Calculated properties

| crystal | space group | case | functional | remark | result |
|---|---|---|---|---|---|
| rutile (TiO2) | - | strained +1.5% in shear between [001] and [100] | DFT (PBEsol) | doubtful | lowest Γ-point phonon frequency excluding acoustic modes (imaginary reported as negative) 68.76 cm-1 |
| MgZn2O3 | R3 | at 15 GPa | DFT (PBEsol) | - | lowest Γ-point phonon frequency excluding acoustic modes (imaginary reported as negative) 92.79 cm-1; direction-averaged optical dielectric constant 3.967; directionally averaged long-wavelength refractive index 1.992 |
| Ge | P63/mmc | - | r2SCAN meta-GGA | - | lowest Γ-point phonon frequency excluding acoustic modes (imaginary reported as negative) -57.68 cm-1 |
| delta′-NbN | P63/mmc | - | DFT (PBE) | - | lowest Γ-point phonon frequency excluding acoustic modes (imaginary reported as negative) 166.9 cm-1 |